monoclinic SrLu₂SnO₆ [No. 4] was studied in hybrid DFT (HSE06), where its theoretical band gap equals 5.44 eV. tetragonal Rb₂Sr₂PbTe [No. 99] was studied in hybrid DFT (HSE06), where its theoretical band gap equals 0.26 eV.